Computed values

- Cs2NaTlCl4 (P2/m): r²SCAN+rVV10 shifted to the HSE06 gap refractive index at 589 nm nearly normal to the ab plane 1.75, n (E ∥ b, λ = 589 nm) 1.75, index of refraction at 9° to the a-axis for a wavelength of 589 nm 1.76
- Mg8Ni2In (C2/m): DFT (r2SCAN) real part of the relative permittivity at 633 nm -19, imaginary relative permittivity (2nk) at 633 nm 20
- FePd3 (P63/mmc): DFT (r2SCAN) free-carrier plasma energy without interband screening 4.81 eV, minimum principal-axis bare plasma energy ħω_p,min 4.36 eV, lowest-energy plasmon 8.06 eV, −Re(ε)/Im(ε) at a wavelength of 633 nm 0.30, αs (opaque sample) 34 %, daylight transmittance of a 10 nm film 15 %
- TiRh4Pt4 (Cm): DFT (r2SCAN) bulk resistivity times mean free path along the axis where the product is largest 12.3 ×10⁻¹⁶ Ω m²
- SrNiIrAs2 (I-4m2): DFT (r2SCAN) magnitude of the Ni spin magnetic moment with spin-orbit coupling 0.57 μB, magnitude of the Ir spin magnetic moment with spin-orbit coupling 0.25 μB, total spin moment (SOC included) 0.97 μB per formula unit
- UPd2Al3 (P6/mmm): DFT (r2SCAN) real part of the relative permittivity at 633 nm -1.9, imaginary relative permittivity (2nk) at 633 nm 15
- Ti3IrSe6 (R-3): DFT (r2SCAN) elastic constant C11 142 GPa, elastic constant C12 41.1 GPa, elastic constant C13 51.4 GPa, elastic constant C33 142 GPa, elastic constant C44 62.3 GPa, elastic constant C14 -2.2 GPa
- Fe3Ge4 (C2/m): DFT (r2SCAN) Fermi-level DOS projected onto Fe 3d orbitals (per eV per Fe atom) 0.58, Fermi-level DOS projected onto Ge 4s orbitals (per eV per Ge atom) 0.020, Fermi-level DOS projected onto Ge 4p orbitals (per eV per Ge atom) 0.16